perovskite CaTiO3 supercell of 8 formula units with 1 Ti replaced by In and another 1 by Nb, most favorable arrangement found, P1 symmetry, no external stress; r2SCAN+rVV10 (remark: not checked against measurements); mean bond length of Ca 2.451 Å; shortest bond of Ca 2.246 Å; effective coordination number of Ca 7.2; largest displacement of Ca from its ideal site 0.34 Å; mean bond length of Ti 1.954 Å; shortest bond of Ti 1.862 Å
tetragonal (P42/nmc) HfO2 with Ca on 6.25% of the cation sites and compensating vacancies on 3.12% of the O sites, clamped to the polar phase's (001) plane at -2% biaxial strain, in its own lowest orientation, one quasi-random Hf30Ca2O62 cell; r2SCAN+rVV10 (remark: the tetragonal cell is distorted, and is tetragonal only on average); mean bond length of Ca 2.370 Å; mean bond length of O 2.126 Å